formula  case  method  remark  Gibbs energy of the product complex relative to the separated reactants (25 °C) [kJ/mol]
aqueous Si-C bond scission in Si(OH)$_2$F-CH$_3$ (low-k OSG cluster model) by 2 HF  3 further explicit waters, etchant at 1 mol/L, its parts already together, associative path  r2SCAN-D4/SMD//B3LYP-D4  this method missed its lab check  -87.8
reaction of the F⁻ anion with the silicon nitride model compound Si(NH$_2$)$_3$-NH$_2$ to break the Si–N bond under aqueous conditions  1 further explicit water, etchant at 1 mol/L, associative path  r2SCAN-D4/SMD//B3LYP-D4  this method missed its lab check; with so few waters the separated reactants lie too high, so the etchant seems too reactive  -22.2
breaking of the W–O bond in the WO$_3$ model compound WO$_2$(OH)-OWO$_2$OH by ethanoic acid under aqueous conditions  3 further explicit waters, etchant at 1 mol/L, a path on which the metal first binds the new group  ωB97M-V/C-PCM//B3LYP-D4  this method missed its lab check; includes the metal's uptake of water; the metal may hold too few waters; forms with a further bridge, which can be much lower, were left out  -59.5
cleavage of the Y–O bond of the yttrium silicate cluster model Y(OH)$_2$(H$_2$O)-OSi(OH)$_3$ by HF$_2$⁻ in water  3 further explicit waters, etchant at 1 mol/L, a path on which the metal first binds the new group  ωB97M-V/SMD//B3LYP-D4  this method missed its lab check; includes the metal's uptake of water; the metal may hold too few waters; forms with a further bridge, which can be much lower, were left out  -91.1
Si–Si cleavage through NH$_3$-assisted water attack on SiHF$_2$-SiH$_3$ (a molecular model of silicon) in aqueous solution  3 further explicit waters, etchant at 1 mol/L, associative path  DLPNO-CCSD(T)/CBS//B3LYP-D4 plus ωB97M-V/SMD solvation  this method missed its lab check  -131.5
aqueous-phase scission of the titanium–oxygen bond in Ti(OH)$_3$-OTi(OH)$_3$ (a molecular model for TiO$_2$) by H$_3$PO$_4$  no further explicit waters, etchant at 1 mol/L, a path on which the metal first binds the new group  ωB97M-V/C-PCM//B3LYP-D4  this method missed its lab check; includes the metal's uptake of water; the metal may hold too few waters; forms with a further bridge, which can be much lower, were left out  11.2
the aqueous cleavage of the Hf-O bond of Hf(OH)3-OHf(OH)3 (a cluster model of HfO2) by H2O2 (keeping its O-O bond)  3 further explicit waters, etchant at 1 mol/L, a path on which the metal first binds the new group  PBE0-D3(BJ)/SMD//B3LYP-D4  this method missed its lab check; includes the metal's uptake of water; the metal may hold too few waters; forms with a further bridge, which can be much lower, were left out  -66.4
aqueous cleavage of the Si-O bond of Si(CH3)2-O in the ring Si(CH3)2O(SiH2O) (a cluster model of a low-k organosilicate) by water (helped by H3PO4)  3 further explicit waters, etchant at 1 mol/L, associative path  ωB97M-V/SMD//B3LYP-D4  this method missed its lab check; a structure keeps a stray imaginary mode  -77.0
Si(OH)$_2$F–CH$_3$ + NH$_2$O⁻(aq) (Si–C cleavage, low-k SiCOH cluster model)  3 further explicit waters, etchant at 1 mol/L, associative path  ωB97M-V/SMD//B3LYP-D4  this method missed its lab check  -112.5
water-induced Si–O bond scission in aqueous Si(OSiH$_3$)F$_2$-OSiH$_3$ (a molecular model of SiO$_2$)  1 further explicit water, in pure water, associative path  DLPNO-CCSD(T)/CBS//B3LYP-D4 plus ωB97M-V/SMD solvation  this method missed its lab check  32.5
F⁻-mediated splitting of SiH$_2$(GeH$_3$)-GeH$_3$ (SiGe model cluster) at its Si–Ge bond under aqueous conditions  1 further explicit water, etchant at 1 mol/L, associative path  r2SCAN-D4/SMD//B3LYP-D4  this method missed its lab check; with so few waters the separated reactants lie too high, so the etchant seems too reactive  -56.1
wet-etch cleavage of the Si–Sb linkage in SiF$_3$–SbH$_2$ by OH⁻ in aqueous solution, a cluster model for antimony-doped silicon  3 further explicit waters, etchant at 1 mol/L, associative path  LC-ωPBE-D3(BJ)/SMD//B3LYP-D4  this method missed its lab check  -142.9
HF$_2$⁻-driven scission of the Si–P bond of SiF$_3$–PH$_2$, a cluster model of P-doped silicon, in aqueous solution  3 further explicit waters, etchant at 1 mol/L, associative path  ωB97M-V/SMD//B3LYP-D4  this method missed its lab check  -128.3
HfF$_3$-NH$_2$ + HF$_2$⁻ reaction in water (Hf–N cleavage, cluster model of an oxidized Hf nitride surface)  3 further explicit waters, etchant at 1 mol/L, a path on which the metal first binds the new group  DLPNO-CCSD(T)/CBS//B3LYP-D4 plus ωB97M-V/SMD solvation  this method missed its lab check; includes the metal's uptake of water; the metal may hold too few waters  -232.9
Si etch reaction in which HF$_2$⁻(aq) accompanied by NH$_4$⁺(aq) cleaves the Si-Si bond of the model cluster SiH$_2$(OH)-SiH$_3$  3 further explicit waters, etchant at 1 mol/L, its parts already together, associative path  ωB97M-V/C-PCM//B3LYP-D4  this method missed its lab check  -108.8
aqueous-phase scission of the tantalum–oxygen bond in TaO(OH)$_2$-OTaO(OH)$_2$ (a molecular model for Ta$_2$O$_5$) by H$_3$PO$_4$  6 further explicit waters, etchant at 1 mol/L, a path on which the metal first binds the new group  ωB97M-V/C-PCM//B3LYP-D4  this method missed its lab check; includes the metal's uptake of water; the metal may hold too few waters; forms with a further bridge, which can be much lower, were left out  -132.7
aqueous-phase scission of the silicon–oxygen bond in Si(OH)$_3$-OSi(OSiH$_3$)$_3$ (a molecular model for SiO$_2$) by H$_3$PO$_4$  3 further explicit waters, etchant at 1 mol/L, associative path  ωB97M-V/SMD//B3LYP-D4  this method missed its lab check  34.8
the aqueous cleavage of the Si-P bond of Si(OH)3-PH2 (a cluster model of phosphorus-doped silicon) by HF2⁻  3 further explicit waters, etchant at 1 mol/L, associative path  ωB97M-V/SMD//B3LYP-D4  this method missed its lab check  -83.2
the aqueous cleavage of the Si-O bond of SiF3-OSi(OH)3 (a cluster model of SiO2) by HF2⁻  no further explicit waters, etchant at 1 mol/L, associative path  LC-ωPBE-D3(BJ)/SMD//B3LYP-D4  this method missed its lab check; with so few waters the separated reactants lie too high, so the etchant seems too reactive  -40.9
Si etch reaction in which HF$_2$⁻(aq) accompanied by NH$_4$⁺(aq) cleaves the Si-Si bond of the model cluster SiH$_2$F-SiH$_3$  3 further explicit waters, etchant at 1 mol/L, its parts already together, associative path  ωB97M-V/C-PCM//B3LYP-D4  this method missed its lab check  -118.0
aqueous OH⁻ etching of the ring Si–Si bond SiH(OH)-SiH$_2$ in SiH(OH)(SiH$_2$)$_5$, a cluster model of a-Si  3 further explicit waters, etchant at 1 mol/L, associative path  ωB97M-V/C-PCM//B3LYP-D4  this method missed its lab check  -98.2
Si–Si bond cleavage in Si(OH)$_3$-Si(SiH$_3$)$_2$GeH$_3$ (SiGe cluster model) by H2O in aqueous solution  3 further explicit waters, in pure water, associative path  LC-ωPBE-D3(BJ)/SMD//B3LYP-D4  this method missed its lab check  -70.7
rupture of the In–O linkage of In(OH)$_2$(H$_2$O)–OSi(OH)$_3$ (a molecular model of indium silicate) on reaction with HF in water  3 further explicit waters, etchant at 1 mol/L, a path on which the metal first binds the new group  ωB97M-V/C-PCM//B3LYP-D4  this method missed its lab check; includes the metal's uptake of water; the metal may hold too few waters; forms with a further bridge, which can be much lower, were left out  -58.3
aqueous Si(SiH$_3$)(OH)$_2$-H + NH$_2$O⁻ reaction (Si-H cleavage, Si cluster model)  3 further explicit waters, etchant at 1 mol/L, associative path  LC-ωPBE-D3(BJ)/SMD//B3LYP-D4  this method missed its lab check  -93.1
F⁻-induced Si-Ge bond rupture with NH$_4$⁺ present in the SiH$_2$(GeH$_3$)-GeH$_3$ cluster model of SiGe in aqueous media  3 further explicit waters, etchant at 1 mol/L, its parts already together, associative path  ωB97M-V/SMD//B3LYP-D4  this method missed its lab check  -13.8
the aqueous cleavage of the Si-C bond of SiF3-CH2SiH3 (a cluster model of SiC or SiCO) by water  3 further explicit waters, in pure water, associative path  ωB97M-V/C-PCM//B3LYP-D4  this method missed its lab check  -52.9
reaction of the SiGe model cluster SiH(GeH$_3$)(OH)-GeH$_3$ with HF$_2$⁻ and NH$_4$⁺ in water that breaks the Si–Ge bond  3 further explicit waters, etchant at 1 mol/L, its parts already together, associative path  ωB97M-V/C-PCM//B3LYP-D4  this method missed its lab check  -86.1
HF$_2$⁻ attack on a Si(OH)$_3$-Ge(GeH$_3$)$_3$ cluster representing SiGe with Si–Ge bond rupture in aqueous medium  3 further explicit waters, etchant at 1 mol/L, associative path  ωB97M-V/SMD//B3LYP-D4  this method missed its lab check  -87.1
the aqueous oxidation of the Si-Si bond of Si(OH)2-Si on an edge of a ten-atom cage cut from silicon and capped with H, as on a (100) face (a cluster model of silicon) by H2O2 with F⁻  3 further explicit waters, etchant at 1 mol/L, its parts already together, multistep oxidation  LC-ωPBE-D3(BJ)/SMD//B3LYP-D4  this method missed its lab check  -501.4
the aqueous cleavage of the Si-B bond of SiF3-BH3⁻ (a cluster model of boron-doped silicon) by water  3 further explicit waters, in pure water, associative path  DLPNO-CCSD(T)/CBS//B3LYP-D4 plus ωB97M-V/SMD solvation  this method missed its lab check  -31.4
aqueous cleavage of the Si-Si bond of SiF3-SiH2CH3 (a cluster model of carbon-doped silicon) by water  3 further explicit waters, in pure water, associative path  LC-ωPBE-D3(BJ)/SMD//B3LYP-D4  this method missed its lab check; a structure keeps a stray imaginary mode  -89.2
HF$_2$⁻ attack on an Y(OH)F(H$_2$O)-OY(OH)$_2$(H$_2$O) cluster representing Y$_2$O$_3$ with Y–O bond rupture in aqueous medium  3 further explicit waters, etchant at 1 mol/L, a path on which the metal first binds the new group  ωB97M-V/SMD//B3LYP-D4  this method missed its lab check; includes the metal's uptake of water; the metal may hold too few waters; forms with a further bridge, which can be much lower, were left out  -119.3